zincite (zinc oxide), osmium at the zinc position, charge +3, spin 1/2, about Cs symmetry, nucleus: Zn with 3 O at 1.89 to 1.97 Å, 3.11 Å from the atom with the most spin | HSE06 | CQ(⁶⁷Zn): 52.7 MHz | asymmetry of the EFG tensor: 0.29 | spin density integrated over the atom's Voronoi cell: 0.009 electrons | PAW-sphere s spin population of the atom: 0.003 electrons | atomic p spin population ρp (PAW sphere): 0.003 electrons | integrated d spin density inside the atomic PAW sphere: 0.003 electrons